Simulation summary

Within r2SCAN+rVV10, the band of the Si-O stretch of O bonded to Hf and Si (the higher in wavenumber of 2 such; one mode per cell) at the reacting site before the step O-H* + (O)2Hf(C5H5)(NMe2)* → (O)3Hf(C5H5)* + HNMe2 (earlier: HfCp(NMe2)3 binds at O-H and loses NMe2 as HNMe2, then the grafted group loses NMe2 as HNMe2 to another O-H) on amorphous SiO2 surface carrying 4.1 × 10¹⁴ OH/cm² (1.5 nm² supercell) (remark: not checked against measurements; one small patch, and a learned potential made the glass) is found to have an IIR per cell (E ⊥ surface) of 310 km/mol. The band of the bend of SiH bonded to three Si (4 modes per cell) beside the reacting site before the step Ga(CH3)3(g) → Ga(CH3)2* + CH3* (at two bonded surface atoms (bare Si and bare Si)) on Si(110) surface with all other sites capped by H (1.3 nm² supercell) was studied in GGA-PBEsol (remark: not checked against measurements), where its IIR per cell (E ⊥ surface) equals 1.3 km/mol. Within r2SCAN+rVV10, the band of the bend of OH bonded to Ga and Si (the lower in wavenumber of 2 such; one mode per cell) at the reacting site after the step O-SiH2(NHtBu)* + H2O → O-SiH2(OH)* + tBuNH2 (earlier: SiH2(NHtBu)2 binds at O-H and loses NHtBu as tBuNH2) on amorphous InGaZnO4 surface carrying 6.9 × 10¹⁴ OH/cm² (1.2 nm² supercell) (remark: not checked against measurements; one small patch, and a learned potential made the glass; the product may have lower forms; less sure, as it couples to atoms that were held) is found to have an IIR per cell (E ⊥ surface) of 0.9 km/mol.